Simulation summary

According to r2SCAN+rVV10, La₆Bi₃TeSe₂ in C2/m has a resistivity × MFP, worst axis of 32.0 ×10⁻¹⁶ Ω m². According to r2SCAN+rVV10, TlSrBr₃ in P2₁/m has a CBM effective mass of 0.60 m₀. According to r²SCAN, Ca₃Mg₂Pt₃ in P6₃/mcm has a R(450 nm) of 48 %, a R(550 nm) of 55 %, a R(633 nm) of 62 % and a R(650 nm) of 63 %. According to r²SCAN, Cs₃YAc₂O₆ in C2/m has an occupation n_5f per Ac atom of 0.5, an occupied Ac 5f band center relative to the valence band maximum of -1.13 eV, an occupation n_2p per O atom of 5.0 and an occupied O 2p band center relative to the valence band maximum of -1.00 eV.